When the uncharged aqueous species [Mn(C2O4)(H2O)4] (octahedral, sextet, ligand bound by 2 carboxyl O; ligand, in any protonation state: oxalate) is calculated with ωB97M-V/SMD//B3LYP-D4 with no outer waters, the smallest Mn–O_carboxyl WBI is 0.18, the highest WBI among the bonds from Mn to the ligand's carboxyl O atoms is 0.19 and the Mn–OH₂ bond order (Wiberg) is 0.14.